Simulation summary

Task: estimate the r²SCAN result for MnAuHg (P4/nmm).
Answer: density 13.56 g/cm³, energy above competing phases 117 meV/atom, cohesive energy 2.47 eV/atom and states at Fermi level 0.25 per eV per atom

Q: What does r2SCAN+rVV10 give for CaTh2N3F (R-3m)?
A: The density is 8.32 g/cm³, the energy above competing phases is 29 meV/atom and the cohesive energy is 6.64 eV/atom.

Task: estimate the r²SCAN result for NdCu2Si2 (I4/mmm).
Answer: density 6.64 g/cm³, energy above competing phases -77 meV/atom and states at Fermi level 0.24 per eV per atom

Q: What does r²SCAN give for YCo2Al (Pmma)?
A: The density is 5.79 g/cm³, the energy above competing phases is 33 meV/atom, the cohesive energy is 4.59 eV/atom and the states at Fermi level is 0.64 per eV per atom.

Q: What does r²SCAN give for Ni3InN (Pm-3m)?
A: The density is 8.96 g/cm³, the energy above competing phases is -37 meV/atom, the cohesive energy is 4.37 eV/atom and the states at Fermi level is 0.30 per eV per atom.

Task: estimate the r2SCAN+U result for Ti21W2O48 (P2/m).
Answer: density 4.68 g/cm³ and energy above competing phases 37 meV/atom

Task: estimate the r²SCAN result for BaLaPd2 (Pmmn).
Answer: density 7.16 g/cm³, energy above competing phases 9 meV/atom, cohesive energy 4.25 eV/atom and states at Fermi level 0.73 per eV per atom

Q: What does r²SCAN give for Sm3Fe4Ge13 (Pm-3n) (no spin)?
A: The density is 7.84 g/cm³ and the states at Fermi level is 0.434 per eV per atom.

Task: estimate the r2SCAN+rVV10 result for Sr2Y3Pd9P7 (P-6).
Answer: density 7.35 g/cm³, energy above competing phases 25 meV/atom, cohesive energy 4.97 eV/atom and states at Fermi level 0.37 per eV per atom

Task: estimate the r²SCAN result for GeO2 (R-3).
Answer: density 3.48 g/cm³, energy above competing phases 84 meV/atom and cohesive energy 4.92 eV/atom
In the lab, GeO2 (rutile, P42/mnm) shows a cohesive energy of 340.9 kcal/mol. In the lab, GeO2 (α) shows a density of 6.239 g/cm³.

Task: estimate the r²SCAN result for Sr3NiCu2 (Pnma).
Answer: density 4.55 g/cm³, energy above competing phases 61 meV/atom, cohesive energy 2.97 eV/atom and states at Fermi level 0.51 per eV per atom

Task: estimate the r²SCAN result for Y2WO6 (P2/c).
Answer: density 6.79 g/cm³ and cohesive energy 7.02 eV/atom
Experiment gives Y2WO6 (P21/m) a density of 6.63 g/cm³.

Task: estimate the r2SCAN+rVV10 result for GeSi (P-6m2).
Answer: density 3.94 g/cm³, energy above competing phases 27 meV/atom and cohesive energy 4.41 eV/atom

Task: estimate the r²SCAN result for Ag2PdCl4 (P4/ncc).
Answer: density 4.68 g/cm³, energy above competing phases 10 meV/atom and cohesive energy 2.79 eV/atom

Q: What does r²SCAN give for TlAsF6 (R-3)?
A: The density is 5.40 g/cm³ and the energy above competing phases is -174 meV/atom.

Q: What does r²SCAN give for Sc7Hg4B12 (R-3m)?
A: The density is 7.05 g/cm³, the cohesive energy is 5.27 eV/atom and the states at Fermi level is 0.338 per eV per atom.

Task: estimate the r²SCAN result for KSrCaNF2 (R3m).
Answer: density 3.18 g/cm³, energy above competing phases 35 meV/atom and cohesive energy 4.27 eV/atom

Task: estimate the r²SCAN result for MgZnP4 (P21/c).
Answer: density 2.78 g/cm³, energy above competing phases 27 meV/atom and cohesive energy 3.20 eV/atom

Q: What does r2SCAN+rVV10 give for RbAlS2 (C2/c)?
A: The density is 2.66 g/cm³ and the cohesive energy is 4.19 eV/atom.

Task: estimate the r²SCAN result for La2Zn2O5 (Pnma).
Answer: density 6.49 g/cm³, energy above competing phases 52 meV/atom and cohesive energy 5.50 eV/atom

Q: What does r²SCAN give for Li3Zn4AsS8 (P-4)?
A: The density is 3.20 g/cm³, the energy above competing phases is 55 meV/atom and the cohesive energy is 3.23 eV/atom.

Q: What does r2SCAN+rVV10 give for W2Se3S (P63/mmc)?
A: The density is 8.79 g/cm³, the energy above competing phases is 1 meV/atom and the cohesive energy is 5.35 eV/atom.

Task: estimate the r2SCAN+U result for CrMoO4 (I41md).
Answer: density 5.53 g/cm³

Task: estimate the r²SCAN result for IrB (P63/mmc).
Answer: density 16.18 g/cm³, energy above competing phases 35 meV/atom, cohesive energy 6.85 eV/atom and states at Fermi level 0.14 per eV per atom